DFT results

Task: estimate the r2SCAN+rVV10 result for Ba4Hf3O9F2 (space group P4/nmm).
Answer: effective mass of electrons 2.02 mₑ

Task: estimate the r2SCAN result for Ca4Sb6O13 (space group Amm2).
Answer: effective mass of electrons 0.68 mₑ

Q: What does r2SCAN, without spin-orbit coupling, over all directions give for Ag4SnGe3P4H12I8Br4 (space group P1)?
A: The effective mass of electrons is 0.47 mₑ.

Q: What does r2SCAN, without spin-orbit coupling, over all directions give for ZnBe4S5 (space group P2_1)?
A: The effective mass of electrons is 0.50 mₑ.

Task: estimate the r2SCAN, without spin-orbit coupling, over all directions result for BeSiN2 (space group Pca2_1).
Answer: effective mass of electrons 0.45 mₑ

Q: What does r2SCAN+rVV10 give for orthorhombic CaSnO3?
A: The effective mass of electrons is 0.42 mₑ.

Task: estimate the r2SCAN, without spin-orbit coupling, over all directions result for Be4ZrN4 (space group P4/nbm).
Answer: effective mass of electrons 1.17 mₑ

Task: estimate the HSE06 with spin-orbit coupling where it matters, over all directions result for Sr2(AsO4)Cl (space group Cmce).
Answer: effective mass of electrons 0.45 mₑ

Task: estimate the r2SCAN+rVV10, without spin-orbit coupling, over all directions result for AsS3 (space group P4_132).
Answer: effective mass of electrons 2.12 mₑ

Task: estimate the r2SCAN, without spin-orbit coupling, over all directions result for 9R-SiC.
Answer: effective mass of electrons 0.37 mₑ
In the lab, SiC (α, P63mc) shows an electron mass of 0.6 m_e (averaged effective mass).

Q: What does r2SCAN, without spin-orbit coupling, over all directions give for IrAsS (space group Pca21)?
A: The effective mass of electrons is 0.68 mₑ.

Task: estimate the HSE06 with spin-orbit coupling where it matters, over all directions result for Ba2HfSnO6 (space group Fm-3m).
Answer: effective mass of electrons 0.37 mₑ